* shorted MIM capacitor with a wurtzite Al0.67Sc0.33N(0001) dielectric and Al(111) electrodes, 8 cation planes thick, ordered alloy with zigzag chains of the rarer cation, fcc Al strained to fit the film, abrupt single-domain model, with 1 N removed and 1 O added for each outermost cation at its top interface, polarized toward the top interface: PBEsol with a finer k-mesh on r2SCAN+rVV10 geometries (remark: not checked against measurements; an electrode reconstructed; an electrode reconstructed in the reference capacitor; includes any change in the interface's reconstruction) energy change from the stoichiometric interface (relative to N2 and O2 at 0 K, uncorrected) -2.13 eV per N replaced